Computed values

Compound & Space group & System & Method & Remark & Result \\
\hline
zincblende indium phosphide & F-43m & Ni atom occupying an In lattice site, substituted fraction x = 1/16 & HSE06 & - & calculated electronic gap between occupied and empty levels 0.482 eV; total magnetization of the cell 3 Bohr magnetons; highest spin magnetic moment among all atomic sites 1.473 Bohr magnetons \\
Cu2LaSb2Se2O4 & I4/mmm & Au atom occupying a Cu lattice site, substituted fraction x = 1/8 & SOGGA & - & DOS within ~0.4 eV of EF 0.264 states/eV per atom \\
Ir8V & I4/mmm & - & HSE06 & - & DOS within ~0.4 eV of EF 0.718 states/eV per atom \\
CuAgBa2 & R3m & neutral Ba vacancy (site 1 of 2), pure-element reservoirs, 28-atom supercell & PET-OMAD-S (machine-learned potential) & - & formation energy E_f 1.35 eV \\
ordered K0.5Na0.5LiS & P4mm & neutral Li vacancy, pure-element reservoirs, 24-atom supercell & r2SCAN & - & formation energy E_f 3.45 eV \\
Y5SiSe5 & C2/m & (100) facet, slab thickness = 18.2 Å & HSE06 & - & calculated band gap Eg 0.00 eV \\
BiAu3Mg4 & R-3m & neutral C in an interstitial position, supercell size: 32 atoms & PBEsol & - & DOS within ~0.4 eV of EF 0.261 states/eV per atom \\
Sn4Au3Sr2Ge & C222 & - & r2SCAN & - & DOS within ~0.4 eV of EF 0.327 states/eV per atom \\
Al5Zn2Sr & Immm & (100) facet, slab thickness = 10.4 Å & vdW-DF & - & workfunction 3.41 eV \\
NiIn6 & P4/mmm & Pb substituting for In (site 3 of 3), 1 in 24 & HISS & - & DOS within ~0.4 eV of EF 0.389 states/eV per atom \\
Ni3N & P6322 & Mn substituting for Ni, 1 in 18 & r2SCAN+rVV10 & - & DOS within ~0.4 eV of EF 0.629 states/eV per atom; spin polarization around the Fermi energy -5.46 %; total magnetization of the cell 3.569 Bohr magnetons; highest spin magnetic moment among all atomic sites 3.066 Bohr magnetons \\
Pt2LaGe & Pnma & - & HSE06 & - & calculated band gap Eg 0.00 eV \\
Al2In5As6Sb & Cm & neutral antisite As on the Al sublattice (next to 4 As), pure-element reservoirs, 28-atom supercell & r2SCAN+rVV10 & doubtful: it includes the strain energy of another functional's geometry & formation energy E_f 2.40 eV \\
GaAlPSb & Cm & (010) surface, 6.1 Å film & PBEsol & - & conduction band minimum below the vacuum level 4.60 eV \\
Ti4Mo4C3N5 & P3m1 & - & SG4 & - & DOS within ~0.4 eV of EF 0.509 states/eV per atom \\
Ni5SiSe2 & I4/mmm & nanosheet, 2 ML & r2SCAN+D3(BJ) & - & workfunction 4.75 eV \\